{"formula": "MnRu5Ga4", "sg": "P4/mmm", "xc": "r²SCAN", "bulk modulus B0 [GPa]": 222}
{"formula": "Ca6Ag2Al", "sg": "Immm", "xc": "r²SCAN", "bulk modulus B0 [GPa]": 27}
{"formula": "Sr3FeN3", "sg": "P63/m", "xc": "r²SCAN", "bulk modulus B0 [GPa]": 61}
{"formula": "Sc2ThN3", "sg": "P-3m1", "xc": "r²SCAN", "bulk modulus B0 [GPa]": 184}
{"formula": "delafossite CuRhO2", "sg": "R-3m", "xc": "r²SCAN", "bulk modulus B0 [GPa]": 184}
{"formula": "Ca7GaRu16O48", "sg": "P-31m", "xc": "r²SCAN", "bulk modulus B0 [GPa]": 116}
{"formula": "Y4As3", "sg": "I-43d", "xc": "r2SCAN+D4", "bulk modulus B0 [GPa]": 72}
{"formula": "sulphotsumoite (Bi3Te2S)", "xc": "r²SCAN", "bulk modulus B0 [GPa]": 24}
{"formula": "HfRuGe2", "sg": "Pbam", "xc": "r²SCAN", "bulk modulus B0 [GPa]": 177}
{"formula": "Ba6CeO8", "sg": "Fm-3m", "xc": "r²SCAN", "bulk modulus B0 [GPa]": 74}
{"formula": "GeCl", "sg": "R-3m", "xc": "r²SCAN", "bulk modulus B0 [GPa]": 14}
{"formula": "PdIn36Te17Se18", "sg": "P3m1", "xc": "r2SCAN+rVV10", "bulk modulus B0 [GPa]": 25}
{"formula": "CsBSe3", "sg": "P21/c", "xc": "r²SCAN", "bulk modulus B0 [GPa]": 15}
{"formula": "Dy2RuSi2", "sg": "C2/m", "xc": "r²SCAN", "bulk modulus B0 [GPa]": 110}
{"formula": "ThMg2Si2", "sg": "P4/mmm", "xc": "r²SCAN", "bulk modulus B0 [GPa]": 85}
{"formula": "Mg2SnGeN4", "sg": "Pmn21", "xc": "r²SCAN", "bulk modulus B0 [GPa]": 148}
{"formula": "CsZnP", "sg": "P4/nmm", "xc": "r²SCAN", "bulk modulus B0 [GPa]": 20}
{"formula": "BaSn2P2", "sg": "R-3m", "xc": "r2SCAN+rVV10", "bulk modulus B0 [GPa]": 48}
{"formula": "Fe7Ga(PO4)8", "sg": "P1", "xc": "r2SCAN+U", "bulk modulus B0 [GPa]": 8}
{"formula": "BaAgP", "sg": "P63/mmc", "xc": "r2SCAN+rVV10", "bulk modulus B0 [GPa]": 59}
{"formula": "Ti3TaN", "sg": "Pm-3m", "xc": "r²SCAN", "bulk modulus B0 [GPa]": 188}
{"formula": "CsNa2AuS2", "sg": "Pnnm", "xc": "r2SCAN+rVV10", "bulk modulus B0 [GPa]": 23}
{"formula": "Sc4Sb3Se", "sg": "R-3m", "xc": "r2SCAN+rVV10", "bulk modulus B0 [GPa]": 75}
{"formula": "Hf3SiC2", "sg": "P63/mmc", "xc": "r²SCAN", "bulk modulus B0 [GPa]": 190}